Calculated properties

HSE06 on r2SCAN geometries run on a-In–Ga–Zn–O with cation ratio In:Ga:Zn = 4:1:1, O atom (bonded to 4 In; 3.30 Å from the defect) at interstitial H (charge +1; as a hydroxyl; nearest metals In at 2.6 Å, In at 2.6 Å, In at 2.7 Å, In at 3.2 Å and In at 3.5 Å) (remark: such values missed their lab check; a learned potential made the glass; the structure isn't a minimum in HSE06) finished: NQCC C_Q for ¹⁷O = -1.62 MHz
LAK on r2SCAN geometries run on a-In–Ga–Zn–O with cation ratio In:Ga:Zn = 2:1:2, O atom (bonded to 2 In and 2 Zn; 3.59 Å from the defect) at interstitial H (charge -1; as a hydroxyl; nearest metals Zn at 2.6 Å, In at 2.7 Å, In at 2.7 Å, In at 2.8 Å and Zn at 3.0 Å) (remark: such values missed their lab check; a learned potential made the glass; metals trap two of the electrons, and in HSE06 such forms are almost never as stable as charge +1; includes a lasting rearrangement of the glass) finished: NQCC C_Q for ¹⁷O = -2.22 MHz